compound	space group	functional	mean atomic volume [Å^3/atom]
InGaAlAs3	P3m1, No. 156	GFN1-xTB (tight binding)	23.8
Ta2Al3	C2/m	HSE06	16.5